{"formula": "amorphous oxide of In and Ga in the atomic ratio 1:1", "case": "In atom (bonded to 5 O at 2.10 to 2.30 Å), defect-free, quenched sample 5", "xc": "r2SCAN", "remark": "such values missed their lab check, which had only other elements; a learned potential made the glass", "quadrupole coupling constant C_Q of ¹¹⁵In [MHz]": 152, "asymmetry ηQ of the quadrupole coupling tensor": 0.68}
{"formula": "amorphous oxide of In and Zn in the atomic ratio 2:1", "case": "In atom (bonded to 5 O; 2.87 Å from the defect) at interstitial H (charge -1; as H on metal; nearest metals Zn at 1.6 Å, Zn at 1.7 Å, In at 2.9 Å, In at 3.3 Å and Zn at 3.6 Å)", "xc": "LAK on r2SCAN geometries", "remark": "such values missed their lab check, which had only other elements; a learned potential made the glass; usually not the lowest form at this charge; includes a lasting rearrangement of the glass", "quadrupole coupling constant C_Q of ¹¹⁵In [MHz]": 229}
{"formula": "a-InGaZnO (In:Ga:Zn = 2:1:3)", "case": "In atom (bonded to 6 O at 2.10 to 2.39 Å), defect-free, quenched sample 3", "xc": "r2SCAN", "remark": "such values missed their lab check, which had only other elements; a learned potential made the glass", "quadrupole coupling constant C_Q of ¹¹⁵In [MHz]": 140, "asymmetry ηQ of the quadrupole coupling tensor": 0.61}
{"formula": "a-InGaZnO (In:Ga:Zn = 2:1:1)", "case": "In atom (bonded to 6 O; to 5 O without the defect; 3.45 Å from the defect) at interstitial H (charge +1; as a hydroxyl; nearest metals Zn at 2.6 Å, In at 2.7 Å, In at 3.0 Å, In at 3.0 Å and In at 3.0 Å)", "xc": "LAK on r2SCAN geometries", "remark": "such values missed their lab check, which had only other elements; a learned potential made the glass; includes a lasting rearrangement of the glass", "quadrupole coupling constant C_Q of ¹¹⁵In [MHz]": 191}
{"formula": "amorphous In2O3", "case": "In atom (bonded to 5 O and 1 H; to 6 O without the defect; 2.44 Å from the defect) at interstitial H (charge -1; as H on metal; nearest metals In at 2.0 Å, In at 2.1 Å, In at 2.4 Å, In at 2.8 Å and In at 3.3 Å)", "xc": "LAK on r2SCAN geometries", "remark": "such values missed their lab check, which had only other elements; a learned potential made the glass; usually not the lowest form at this charge", "quadrupole coupling constant C_Q of ¹¹⁵In [MHz]": 322}
{"formula": "a-InGaZnO (In:Ga:Zn = 3:2:1)", "case": "In atom (bonded to 6 O at 2.15 to 2.32 Å), defect-free, quenched sample 3", "xc": "HSE06 on r2SCAN geometries", "remark": "such values missed their lab check, which had only other elements; a learned potential made the glass", "quadrupole coupling constant C_Q of ¹¹⁵In [MHz]": 122}
{"formula": "amorphous oxide of In and Ga in the atomic ratio 2:1", "case": "In atom (bonded to 5 O at 2.06 to 2.25 Å), defect-free, quenched sample 6", "xc": "r2SCAN", "remark": "such values missed their lab check, which had only other elements; a learned potential made the glass", "quadrupole coupling constant C_Q of ¹¹⁵In [MHz]": 174, "asymmetry ηQ of the quadrupole coupling tensor": 0.84}
{"formula": "a-InGaZnO (In:Ga:Zn = 5:1:6)", "case": "In atom (bonded to 5 O at 2.07 to 2.28 Å), defect-free, quenched sample 6", "xc": "HSE06 on r2SCAN geometries", "remark": "such values missed their lab check, which had only other elements; a learned potential made the glass", "quadrupole coupling constant C_Q of ¹¹⁵In [MHz]": 301}
{"formula": "a-InGaZnO (In:Ga:Zn = 10:1:1)", "case": "In atom (bonded to 5 O; to 6 O without the defect; 2.53 Å from the defect) at an O vacancy (charge +2; the missing O was bonded to 4 In; nearest metals In at 2.3 Å, In at 2.5 Å, In at 2.5 Å, In at 3.1 Å and In at 3.6 Å)", "xc": "HSE06 on r2SCAN geometries", "remark": "such values missed their lab check, which had only other elements; a learned potential made the glass; the sign means little, as η is near 1", "quadrupole coupling constant C_Q of ¹¹⁵In [MHz]": -214}
{"formula": "a-InGaZnO (In:Ga:Zn = 2:3:1)", "case": "In atom (bonded to 6 O; 2.80 Å from the defect) at interstitial H (charge -1; as a hydroxyl; nearest metals In at 2.6 Å, In at 2.7 Å, In at 2.7 Å, In at 2.8 Å and In at 2.9 Å)", "xc": "HSE06 on r2SCAN geometries", "remark": "such values missed their lab check, which had only other elements; a learned potential made the glass; it may ionize in a larger cell; metals trap two of the electrons, and in HSE06 such forms are almost never as stable as charge +1; includes a lasting rearrangement of the glass", "quadrupole coupling constant C_Q of ¹¹⁵In [MHz]": 143}
{"formula": "a-InGaZnO (In:Ga:Zn = 1:4:1)", "case": "In atom (bonded to 5 O at 2.11 to 2.22 Å), defect-free, quenched sample 7", "xc": "HSE06 on r2SCAN geometries", "remark": "such values missed their lab check, which had only other elements; a learned potential made the glass", "quadrupole coupling constant C_Q of ¹¹⁵In [MHz]": 279}
{"formula": "amorphous oxide of In and Zn in the atomic ratio 5:1", "case": "In atom (bonded to 5 O; to 4 O without the defect; 2.94 Å from the defect) at interstitial H (charge -1; as a hydroxyl; nearest metals In at 2.7 Å, In at 2.7 Å, In at 2.9 Å, In at 3.3 Å and In at 3.3 Å)", "xc": "HSE06 on r2SCAN geometries", "remark": "such values missed their lab check, which had only other elements; a learned potential made the glass; metals trap two of the electrons, and in HSE06 such forms are almost never as stable as charge +1; includes a lasting rearrangement of the glass", "quadrupole coupling constant C_Q of ¹¹⁵In [MHz]": -248}